Computed values

Q: What does r²SCAN give for an O atom (bonded to 4 Zn; 3.65 Å from the defect) at interstitial H (charge -1; as a hydroxyl; nearest metals Zn at 2.4 Å, Zn at 2.4 Å, Zn at 2.6 Å, Zn at 2.6 Å and Zn at 2.7 Å) in amorphous GaZnO_x (Ga/Zn = 1/5) (remark: such values missed their lab check; a learned potential made the glass; metals trap two of the electrons, and in HSE06 such forms are almost never as stable as charge +1; includes a lasting rearrangement of the glass; the sign means little, as η is near 1)?
A: The oxygen-17 quadrupolar coupling C_Q is -2.55 MHz and the electric field gradient asymmetry parameter is 0.97.

Task: estimate the r2SCAN+rVV10 result for one NH3 molecule in H-free amorphous silicon oxycarbide with 9 at.% C (Si42C10O64 model) (at rest in the lowest-energy site of one cell, centered 2.19 Å from the nearest atom of the pristine glass, shortest contact N–Si 1.98 Å) (remark: the glass is a bond-switching model; for the intact gas, which may also react with the glass).
Answer: 7th highest harmonic vibrational wavenumber of the guest in the rigid glass 840 1/cm, 8th highest harmonic vibrational wavenumber of the guest in the rigid glass 760 1/cm, 9th highest harmonic vibrational wavenumber of the guest in the rigid glass 390 1/cm, 10th highest harmonic vibrational wavenumber of the guest in the rigid glass 300 1/cm, 11th highest harmonic vibrational wavenumber of the guest in the rigid glass 190 1/cm and 12th highest harmonic vibrational wavenumber of the guest in the rigid glass 140 1/cm

Task: estimate the r2SCAN+rVV10 result for Mg_Ga point defect in suspended monolayer GaSe (remark: not checked against measurements).
Answer: formation energy when neutral (from hcp Mg and solid Ga) 0.20 eV

Q: What does r2SCAN+rVV10 give for single Zn atom on freestanding 1H-phase WS2 monolayer with two S vacancies on opposite faces at nearest sites (adsorption configuration, supercell of 79 atoms excluding the adatom)?
A: The energy of the highest occupied state referenced to the atom-side vacuum level is -5.81 eV and the LUMO energy referenced to vacuum at the atom-bearing face is -4.57 eV.

Q: What does B3LYP-D4/C-PCM with 12 explicit outer waters give for [VO(C2H5NO2)(OH)2(H2O)2]⁺ dissolved in water (octahedral, singlet, ligand bound by 1 carboxyl O, protonated at amine N; ligand, in any protonation state: glycinate)?
A: The V–O(ligand carboxyl) bond distance (mean) is 2.005 angstrom, the average vanadium–oxo bond length is 1.571 angstrom, the d_avg(V–OH) is 1.808 angstrom, the ⟨r(V–OH2)⟩ is 2.228 angstrom, the number of hydrogen bonds accepted from the solute by outer-shell water molecules is 7 and the no. of H-bonds accepted from outer H₂O is 4.

Task: estimate the r2SCAN+rVV10//rev-vdW-DF2 result for CHCHCCC adsorbed on the Ni/Si termination of NiSi(111) (remark: the same calculation in rev-vdW-DF2 missed its lab check).
Answer: formation energy referenced to gas-phase CH4 and H2 7.60 eV

Task: estimate the ωB97M-V//r2SCAN+rVV10 result for the etch reaction AlF3(s) + N2H4(g) → AlF3(N2H4)(g) of bulk AlF3 in R-3c (remark: only r2SCAN+rVV10 has a lab check's verdict).
Answer: overall reaction energy per removed atom 1.45 eV

Task: estimate the HSE06-D3(BJ)//r2SCAN+rVV10 result for the reaction [C6H5N]H* + MoO2Cl2 → [C6H5N]MoO2Cl* + HCl at a full inhibitor layer of aniline (bound by aniline + OH* → C6H6N* + H2O; 2.3 per nm²), less one molecule per cell, on hydroxylated monoclinic ZrO2(-111), with 4.5 bridging OH per nm² (1.33 nm² cell) (remark: not checked against measurements).
Answer: ΔEr for non-interacting reactants going to non-interacting products -1.99 eV

Task: estimate the r2SCAN+rVV10 result for one HCl molecule in densified amorphous SiO2 (at one cell's bottleneck, in a ring of 11 Si and 11 O atoms, centred 1.39 Å from the nearest atom of the undisturbed glass, closest contact H to O 2.03 Å, at the transition state) (remark: the glass is a bond-switching model; for the intact gas, which may also react with the glass).
Answer: net AIM charge on the molecule 0.01 e, guest molecule bond length 1.289 angstrom, Δr_max of the host atoms 1.20 angstrom and glass-network distortion energy ΔE_dist 2.05 eV

Q: What does ωB97M-V/SMD//B3LYP-D4 give for the aqueous cleavage of the Si-N bond of Si(NHSiH3)2(OH)-NHSiH3 (a cluster model of silicon nitride) by acid hydrolysis with H3O⁺ (3 further explicit waters, etchant at 1 mol/L, associative path) (remark: this method missed its lab check; ωB97M-V's Si-N barriers are far below those from measured etch rates)?
A: The largest free energy barrier at 25 °C measured from the reactants or any preceding minimum is 47.3 kJ/mol, the log10 of the pseudo-first-order Eyring rate constant per bond in s⁻¹ at 25 °C and 1 mol/L etchant is 4.5 and the dilute-limit log k at 25 °C (k = second-order Eyring rate constant per bond in M⁻¹ s⁻¹) is 4.5.

Q: What does ωB97M-V//ωB97X-D3(BJ) give for the gas-phase dissociation GaCl2(dmae)⁺ → GaCl2⁺ + dmae (dmae: 2-dimethylaminoethoxo) (remark: not checked against measurements)?
A: The dissociation energy at 0 K is 3.84 eV.

Q: What does rev-vdW-DF2 give for the band of the Si-H stretch of SiH bonded to three Si (2 modes per cell) at the reacting site after the step Cl* + H* → HCl(g) (at two bonded surface atoms (Si-Cl and Ge-H)) on otherwise H-passivated (110) surface of Si (1.3 nm² surface cell) (remark: the product may have lower forms)?
A: The average interatomic distance in the bonds that stretch is 1.509 angstrom.

Task: estimate the r2SCAN+rVV10 result for ZrCl4 on clean GaN(10-10) (molecular adsorption, coverage 1.01 nm⁻²).
Answer: net QTAIM charge of the adsorbate -0.23 e and vacuum level shift ΔE_vac due to adsorption 0.25 eV

Task: estimate the HSE06 (partly with r2SCAN force constants) + T-matrix and Boltzmann transport result for a calcium-for-gallium substitution in β-Ga2O3 (octahedral Ga site, -1 charge state, phonon-carrier scattering neglected, defect concentration 1×10²⁰ cm⁻³, lattice parameters b < c < a) (remark: the same calculation in r2SCAN missed its lab check on dopants that give free carriers; the defect's scattering is probably a little low).
Answer: κph (∥ a, 300 K) 11.3 W/m-K, lattice thermal conductivity along the b axis at 300 K 17.9 W/m-K and phonon thermal conductivity normal to the (001) plane at 300 K 15.2 W/m-K

Q: What does ωB97M-V//r2SCAN+rVV10 give for the reaction Li* + F* + Si(CH3)3(OCH3)(g) → Li vacancy + Li(OCH3)(g) + SiF(CH3)3(g) at a top Li atom (originally bonded to 5 F) on LiF(100) (1.18 nm² cell) (remark: r2SCAN+rVV10 missed its lab check on which materials etch)?
A: The overall reaction energy per removed atom is 4.29 eV.

Task: estimate the rev-vdW-DF2 result for NH adsorbed on Ru(10-15) (remark: this method missed its lab check).
Answer: formation energy referenced to gas-phase NH3 and H2 -0.70 eV